Calculated properties

Crystal  System  Method  Remark  Fermi level above the 4H-SiC VBM at which charge states 0 and -1 have equal formation energy [eV]
Al on Si's site near the interface of nitrided SiO2 on the polar faces of 4H-SiC  5.8 Å into 4H-SiC from interface 1, Si face (0001) of 4H-SiC against nitrided SiO<sub>2</sub>  HSE  one site in one model; this method missed its lab check  0.61